First-principles data

Cd$_5$S$_2$Se$_2$Te in I$\bar{4}$m2, No. 119 / Stillinger-Weber (force field) / G$_{VRH}$ 30.49 GPa / VRH-averaged elastic modulus E 76.80 GPa / elastic constant C$_{11}$ 93.01 GPa / elastic constant C$_{12}$ 27.35 GPa / elastic constant C$_{13}$ 37.53 GPa / elastic constant C$_{33}$ 88.31 GPa